{"compound": "a-HfO2", "system": "one He atom, site of lowest insertion energy in one supercell, nearest atom of the unperturbed glass 2.14 Å from its center, tightest contact He–O 2.25 Å", "method": "r²SCAN on r²SCAN+rVV10 geometries", "remark": "not checked against measurements; a learned potential made the glass", "solution energy (from the free gas, negative if bound) [eV]": 0.46}
{"compound": "single Mo adatom on Si(100)-(2×1), with one OH and one H on each dimer, and every OH on the same side of the row", "system": "reactive adsorption included", "method": "r²SCAN+rVV10", "remark": "this method missed its lab check; an atom lies within the surface; it reacts with the surface, and a lower structure may well be missing", "binding energy against the free atom (positive if bound) [eV]": 2.81}
{"compound": "clean copper (111) surface", "system": "butyltrihydroxysilane adsorbed, A = 0.88 nm² per cell", "method": "r²SCAN+rVV10", "remark": "crowded by its periodic images", "change in the cell's dipole moment on adsorption (positive if its positive end points outward) [e Å]": 0.38, "change in work function on adsorption [eV]": -0.77, "zero-point correction to the adsorption energy [eV]": -0.03, "harmonic entropy of adsorption (250 °C, 1 bar) [J/(mol K)]": -192}
{"compound": "a free-standing (101) film of 4 cation layers cut from rutile (P42/mnm) GeO2", "system": "bare", "method": "r²SCAN+rVV10", "remark": "this method missed its lab check", "change from the bulk in the spacing between cation layers 1 and 2 (counted from the surface, mean of both faces) [%]": -0.4, "change from the bulk in the spacing between cation layers 2 and 3 (counted from the surface, mean of both faces) [%]": 0.8}
{"compound": "reaction MoH2(cyclo[CCHCHCHCH])(Cp)* → MoH2(Cp)* + cyclo[CCHCHCHCH]* on Mo(110)", "method": "r²SCAN+rVV10//rev-vdW-DF2", "remark": "this method puts whole depositions too far uphill", "reaction energy (each species adsorbed separately) [eV]": 0.05}
{"compound": "oxygen vacancy (V_O) in amorphous indium gallium oxide with In:Ga = 3:1", "system": "180-atom model no. 4, EF = E_CBM, chemical potential from ½O2", "method": "HSE06", "remark": "a learned potential made the glass; not checked against measurements; the highest saddle's energy is only estimated; corrected for the glass's own relaxation; a lower path may be missing", "lowest formation energy plus long-range migration barrier (charge +2) [eV]": 2.31}
{"compound": "hydrogenated amorphous SiC with 42 atomic percent hydrogen (simulated as Si40C44H60)", "system": "reaction Si-Si + HF → Si-F + H-Si of one molecule with one Si-Si bond, at one 2.47 Å bond picked for a low transition state, with the attacked Si bonded to 3 C and 1 Si, and the leaving Si to 3 C and 1 Si at angles of 101°, 110° and 119° to the bond, with the molecule beside it, before it reacts", "method": "r²SCAN+rVV10", "remark": "the glass is a bond-switching model", "Bader charge of the attacked Si [e]": 2.06, "Bader charge of the leaving Si [e]": 1.96, "Bader charge of the molecule's F [e]": -0.79, "Bader charge of the transferred H [e]": 0.69}
{"compound": "OH-terminated amorphous InGaZnO4 (6.9 OH/nm²)", "system": "reaction O-Si(OEt)3* + H2O → O-Si(OH)(OEt)2* + EtOH (co-reactant's ligand exchange; following O-H* + Si(OEt)4 → O-Si(OEt)3* + EtOH; the grafted Si is bonded to one O of the surface), A = 1.16 nm² per surface cell", "method": "r²SCAN+rVV10", "remark": "one patch of a glass that a learned potential made", "zero-point correction to the activation barrier (from the adsorbed state) [eV]": -0.09, "zero-point correction to the transition-state energy (relative to the separated reactants) [eV]": 0.03, "zero-point correction to the adsorption energy before reaction [eV]": 0.12, "zero-point correction to the reaction energy (from the separated reactants to the separated products) [eV]": 0.04}